First-principles data

Compound	Symmetry	System	observed	Theory	ΔH_f [eV per atom]
NiAs-type MgTe	P63/mmc	-	MgTe (wurtzite, P63mc): formation enthalpy = -209.3 kJ/mol (298 K)	r2SCAN	-1.00
Sr2Y2CP2	P4mm	-	-	r2SCAN	-1.09
Ba2YBiO6	C2/m	-	-	r²SCAN+rVV10	-2.75
ZnScO2	Immm	-	-	r2SCAN	-2.58
Mn5CP2	Pnma	no spin	-	r²SCAN+rVV10	-0.05
Sr3ZnPb2Sn	Imm2	-	-	r2SCAN	-0.63
BaNi2HfO6	P1	-	-	r²SCAN+U	-2.31
Bi3InTe6	P3m1	-	-	r²SCAN+rVV10	-0.29
ScTaS4	P2/c	no spin	-	r²SCAN+rVV10	-1.55
Hf3Se2S	P4/mmm	-	-	r2SCAN	-0.96
CuNiHfO4	P2/c	-	-	r²SCAN+U	-2.19
CuTeCl	Ibca	-	-	optB86b-vdW	-0.37